| formula | space group | system | theory | remark | midgap formation energy [eV] |
|---|---|---|---|---|---|
| PdGeSeS2 | C2/m, No. 12 | native S interstitial, in the growth that favours it most | r2SCAN+rVV10 with HSE06 band edges | further charges may be stable | 1.83 |